Computed values

the aqueous [TeOF5(OH)]²⁻ ion (pentagonal bipyramidal, singlet) was studied in ωB97M-V/SMD//B3LYP-D4 with no outer waters, where its intrinsic atomic orbital charge on Te equals 2.90 e, its mean intrinsic atomic orbital charge per F ligand equals -0.68 e, its intrinsic atomic orbital charge on the oxo ligand equals -1.08 e, its intrinsic atomic orbital charge on the hydroxide ligand equals -0.43 e and its intrinsic atomic orbital charge on the most positive H equals 0.418 e. an unsupported 6-cation-layer slab model of the rutile (P42/mnm) SnO2 (101) surface (with 3 HF taken up on each face per 27 Å² cell) was studied in one-shot HSE06 on r2SCAN+rVV10 orbitals and geometries (remark: not checked against measurements; some molecules are loosely bound and turn easily; sensitive to the arrangement of H; the k-mesh can miss a band edge), where its ionisation energy (mean of both faces) equals 9.79 eV. Within r²SCAN, a Zn atom (bonded to 5 O; 3.68 Å from the defect) at an O vacancy holding one H (charge +1; as H on metal; the missing O was bonded to 3 In and 1 Zn; nearest metals In at 2.1 Å, In at 2.3 Å, In at 2.4 Å, Zn at 2.4 Å and Zn at 3.0 Å) in InGaZnO4 (amorphous) (remark: such values missed their lab check; a learned potential made the glass) is found to have a quadrupole coupling C_Q of ⁶⁷Zn of 30.5 MHz and a field-gradient asymmetry η of 0.65. Within r²SCAN, an O atom (bonded to 3 Ga; 3.67 Å from the defect) at an O vacancy (charge +2; the missing O was bonded to 3 Ga; nearest metals Ga at 2.4 Å, Ga at 2.4 Å, Ga at 3.0 Å, Ga at 3.2 Å and Ga at 3.5 Å) in amorphous Ga2O3 (remark: such values missed their lab check; a learned potential made the glass; includes a lasting rearrangement of the glass) is found to have a quadrupole coupling C_Q of ¹⁷O of 5.43 MHz and a field-gradient asymmetry η of 0.82.